DFT results

formula, space group, theory, result
Pt₄RhRu, No. 123, r²SCAN, "sizes of spin moments (with spin-orbit coupling, Rh) 0.97 μB"
SnNiGd, No. 62, r²SCAN, "sizes of spin moments (with spin-orbit coupling, Gd) 7.08 μB"
Zn₅AuTi₆, No. 65, r²SCAN, "sizes of spin moments (with spin-orbit coupling, Ti) 0.73 μB"
WNiCa₂O₆, No. 12, r2SCAN+U, "sizes of spin moments (with spin-orbit coupling, Ni) 1.70 μB"
AgPuH2Br8, P-1, r2SCAN+rVV10, "sizes of spin moments (with spin-orbit coupling, Ag) 0.27 μB; sizes of spin moments (with spin-orbit coupling, Pu) 3.80 μB; net spin moment (with spin-orbit coupling) 2.89 μB per formula unit"
Au₃Pd₄Mn, No. 139, r²SCAN, "sizes of spin moments (with spin-orbit coupling, Mn) 4.25 μB; net spin moment (with spin-orbit coupling) 4.82 μB per formula unit"
PuY₂K₂S₆, No. 12, r2SCAN+rVV10, "sizes of spin moments (with spin-orbit coupling, Pu) 3.77 μB; net spin moment (with spin-orbit coupling) 3.86 μB per formula unit"
VTiSe₂I₂, No. 44, r2SCAN+rVV10, "sizes of spin moments (with spin-orbit coupling, Ti) 0.68 μB; sizes of spin moments (with spin-orbit coupling, V) 2.00 μB; net spin moment (with spin-orbit coupling) 3.00 μB per formula unit"